Computed values

zinc-blende InAs (F-43m) was studied in MACE-MPA-0 (machine-learned potential), where its highest phonon frequency at q = 0 for the cell used in the calculation equals 206.0 cm⁻¹.

ordered Hf₀.₂₅Zr₀.₇₅O₂ (I-42m, No. 121) was studied in r2SCAN, where its highest phonon frequency at q = 0 for the cell used in the calculation equals 708.5 cm⁻¹ and its E_mix (ref. ZrO₂ and HfO₂, both P42/nmc) equals 0.367 meV atom⁻¹.

Within PBEsol, AlIn₂N₃ (Cmc2₁, No. 36) is found to have a highest phonon frequency at q = 0 for the cell used in the calculation of 679.0 cm⁻¹ and an E_mix (ref. AlN and InN, both P63mc) of 10.48 meV atom⁻¹.

Hf₂MoWO₁₀ (Cm, No. 8) was studied in MACE-MPA-0 (machine-learned potential), where its highest phonon frequency at q = 0 for the cell used in the calculation equals 912.3 cm⁻¹ and its E_mix (ref. HfWO₅ and HfMoO₅, both Pm) equals 2.381 meV atom⁻¹.

Within PBE, Al5GaP6 (P31m) is found to have a highest phonon frequency at q = 0 for the cell used in the calculation of 426.8 cm⁻¹ and an E_mix (ref. GaP and AlP, both P63mc) of 1.567 meV atom⁻¹.

Within PET-OMat-S (machine-learned potential), HfGeW₂O₁₀ (Pmm2, No. 25) is found to have a highest phonon frequency at q = 0 for the cell used in the calculation of 935.2 cm⁻¹.

Mg₂SnZn₃S₃Se₃ (P31m, No. 157) was studied in PBE, where its highest phonon frequency at q = 0 for the cell used in the calculation equals 310.6 cm⁻¹ and its hole effective mass (harmonic mean over directions) equals 1.265 mₑ.

Within RPBE, Pb2LaPO6 (Fm-3m) is found to have a highest phonon frequency at q = 0 for the cell used in the calculation of 744.6 cm⁻¹.

K4Br3Cl (Pm-3m) was studied in PBEsol, where its highest phonon frequency at q = 0 for the cell used in the calculation equals 131.3 cm⁻¹ and its E_mix (ref. KCl and KBr, both Fm-3m) equals 6.588 meV atom⁻¹.

Y3In3AlGaN8 (Cm) was studied in SevenNet-0+D3(BJ) (machine-learned potential), where its highest phonon frequency at q = 0 for the cell used in the calculation equals 589.0 cm⁻¹.

Within Stillinger-Weber (force field), a sheet of W3Se4S2 is found to have a highest phonon frequency at q = 0 for the cell used in the calculation of 460.4 cm⁻¹.

Within PBE+U, KNaNiF₆ (F-43m, No. 216) is found to have a highest phonon frequency at q = 0 for the cell used in the calculation of 608.1 cm⁻¹, an isotropic shear modulus μ (Hill approximation) of 15.01 GPa, a polycrystalline Young's modulus (Hill) of 38.74 GPa, a polycrystalline Poisson's ratio ν (Hill average) of 0.290, a longitudinal sound velocity vl (polycrystalline) of 4.082 km s⁻¹ and a polycrystalline transverse sound velocity of 2.218 km s⁻¹.

Within AM05, Ag₆BiSbSe₆ (R3, No. 146) is found to have a highest phonon frequency at q = 0 for the cell used in the calculation of 204.9 cm⁻¹ and an E_mix (ref. Ag₃SbSe₃ and Ag₃BiSe₃, both R3c) of -4.391 meV atom⁻¹.

Within PBEsol, ordered Ba₀.₂₅Sr₀.₇₅Te (Pm-3m, No. 221) is found to have a highest phonon frequency at q = 0 for the cell used in the calculation of 130.5 cm⁻¹ and an E_mix (ref. BaTe and SrTe, both Fm-3m) of 18.47 meV atom⁻¹.

Within PBEsol, Cd2ZnS3 (C2) is found to have a highest phonon frequency at q = 0 for the cell used in the calculation of 311.4 cm⁻¹.

Within PBEsol, an ultrathin sheet of ordered Mo₀.₇₅W₀.₂₅Te₂ is found to have a highest phonon frequency at q = 0 for the cell used in the calculation of 292.0 cm⁻¹.

Sr₂ZrTiO₆ (Fm-3m, No. 225) was studied in LDA, where its highest phonon frequency at q = 0 for the cell used in the calculation equals 869.5 cm⁻¹.

Within SevenNet-0 (machine-learned potential), ordered Mo₀.₅W₀.₅O₃ (P4mm, No. 99) is found to have a highest phonon frequency at q = 0 for the cell used in the calculation of 923.5 cm⁻¹.

Within SevenNet-l3i5+D3(BJ) (machine-learned potential), B20 CoGe (P213) is found to have a highest phonon frequency at q = 0 for the cell used in the calculation of 281.0 cm⁻¹.

Ag₃W (Fm-3m, No. 225) was studied in vdW-DF-cx, where its highest phonon frequency at q = 0 for the cell used in the calculation equals 179.5 cm⁻¹.

CeHf₃O₈ (Pm-3m, No. 221) was studied in PBE, where its highest phonon frequency at q = 0 for the cell used in the calculation equals 664.8 cm⁻¹.

Ta₃SbO₈F₄ (Fmmm, No. 69) was studied in SevenNet-0 (machine-learned potential), where its highest phonon frequency at q = 0 for the cell used in the calculation equals 968.6 cm⁻¹.

zinc blende Sn₀.₅Si₀.₅ was studied in GFN1-xTB (tight binding), where its highest phonon frequency at q = 0 for the cell used in the calculation equals 360.5 cm⁻¹ and its alloy formation energy referenced to the Fd-3m phases of silicon and tin equals 230.1 meV atom⁻¹.

Al3GaN4 (P-43m) was studied in SevenNet-l3i5+D3(BJ) (machine-learned potential), where its highest phonon frequency at q = 0 for the cell used in the calculation equals 731.0 cm⁻¹ and its E_mix (ref. GaN and AlN, both F-43m) equals -1.623 meV atom⁻¹.